Simulation summary

## cubic Ge (100)/cubic LaN (100) interface
r2SCAN+rVV10 with HSE06 band edges results
valence offset (film less substrate): 0.727 eV
conduction offset (film less substrate): 0.756 eV

## cubic La2O3 (110)/cubic GaAs (110) interface
r2SCAN+rVV10 with HSE06 band edges results
valence offset (film less substrate): -2.83 eV
conduction offset (film less substrate): 0.775 eV

## P31c Si3N4(10-10) on Cmcm Sr2Ta2O7(010)
r2SCAN+rVV10 with HSE06 band edges results
valence offset (film less substrate): 1.73 eV
conduction offset (film less substrate): 3.51 eV

## Cmcm MgTi2O5(110) on Ia-3 In2O3(100)
r2SCAN+rVV10 with HSE06 band edges results
valence offset (film less substrate): -0.438 eV
conduction offset (film less substrate): 1.41 eV

## cubic TaRuSb (100)/cubic RbMnF3 (100) interface
r2SCAN+rVV10 with HSE06 band edges results
valence offset (film less substrate): 1.90 eV
conduction offset (film less substrate): -2.33 eV

## rhombohedral Bi2Te3 (0001)/hexagonal Si3N4 (10-10) interface, coincidence cell 2
r2SCAN+rVV10 with HSE06 band edges results
valence offset (film less substrate): 1.15 eV
conduction offset (film less substrate): -4.38 eV

## Pnnm OsSb2(110) on P-3m1 SnS2(0001)
r2SCAN+rVV10 with HSE06 band edges results
valence offset (film less substrate): 1.16 eV
conduction offset (film less substrate): -0.237 eV

## Fm-3m Mg2Ge(111) on Fd-3m Ge(111)
r2SCAN+rVV10 with HSE06 band edges results
valence offset (film less substrate): -0.459 eV
conduction offset (film less substrate): -0.708 eV

## F-43m GaAs(110) on Fm-3m Ba2MgWO6(100), fit 3
r2SCAN+rVV10 with HSE06 band edges results
valence offset (film less substrate): 2.47 eV
conduction offset (film less substrate): -0.511 eV

## rhombohedral CaCN2 (11-20)/hexagonal MoSe2 (0001) interface, coincidence cell 2
r2SCAN+rVV10 with HSE06 band edges results
valence offset (film less substrate): 0.0527 eV
conduction offset (film less substrate): 3.51 eV

## tetragonal Si3Ge (210) [diamond structure (310)]/tetragonal ThSiO4 (110) interface
r2SCAN+rVV10 with HSE06 band edges results
valence offset (film less substrate): 3.94 eV
conduction offset (film less substrate): -2.04 eV

## orthorhombic Sc2Te3 (001)/tetragonal AlInP2 (100) [zincblende (110)] interface
r2SCAN+rVV10 with HSE06 band edges results
valence offset (film less substrate): 0.954 eV
conduction offset (film less substrate): -0.904 eV

## tetragonal KrF2 (112)/cubic BeS (110) interface
r2SCAN+rVV10 with HSE06 band edges results
valence offset (film less substrate): -1.78 eV
conduction offset (film less substrate): -1.21 eV

## cubic BaF2 (111)/rhombohedral YOF (0001) interface
r2SCAN+rVV10 with HSE06 band edges results
valence offset (film less substrate): -2.08 eV
conduction offset (film less substrate): 0.0977 eV

## P42/mnm MgF2(100) on P42/mnm FeF2(001), fit 2
r2SCAN+rVV10 with HSE06 band edges results
valence offset (film less substrate): -4.04 eV
conduction offset (film less substrate): 1.89 eV

## tetragonal ZnAl2Te4 (100)/cubic ZnS (100) interface
r2SCAN+rVV10 with HSE06 band edges results
valence offset (film less substrate): 1.33 eV
conduction offset (film less substrate): 0.118 eV

## cubic Mg2GeO4 (110)/monoclinic SrBiO3 (010) interface
r2SCAN+rVV10 with HSE06 band edges results
valence offset (film less substrate): -1.99 eV
conduction offset (film less substrate): 2.17 eV

## cubic InSb (110)/orthorhombic SrHfO3 (001) interface
r2SCAN+rVV10 with HSE06 band edges results
valence offset (film less substrate): 3.49 eV
conduction offset (film less substrate): -2.16 eV

## cubic Ge (110)/orthorhombic SiB3 (110) interface
r2SCAN+rVV10 with HSE06 band edges results
valence offset (film less substrate): 1.14 eV
conduction offset (film less substrate): -0.380 eV

## I-42d CuAlSe2(101) on P-4m2 InGaAs2(100) [zincblende (110)]
r2SCAN+rVV10 with HSE06 band edges results
valence offset (film less substrate): -0.401 eV
conduction offset (film less substrate): 1.35 eV

## tetragonal MgSiAs2 (001)/cubic SrO (100) interface
r2SCAN+rVV10 with HSE06 band edges results
valence offset (film less substrate): 1.07 eV
conduction offset (film less substrate): -1.95 eV

## I4/mmm Ba4As2O(001) on I-42d CdGeAs2(100)
r2SCAN+rVV10 with HSE06 band edges results
valence offset (film less substrate): -0.0493 eV
conduction offset (film less substrate): 0.629 eV

## cubic Sc2O3 (100)/HfO2 (001) (Pbca) interface
r2SCAN+rVV10 with HSE06 band edges results
valence offset (film less substrate): 0.587 eV
conduction offset (film less substrate): 0.263 eV

## orthorhombic SrBi2Ta2O9 (100)/cubic MgIn2S4 (100) interface
r2SCAN+rVV10 with HSE06 band edges results
valence offset (film less substrate): -1.48 eV
conduction offset (film less substrate): -0.470 eV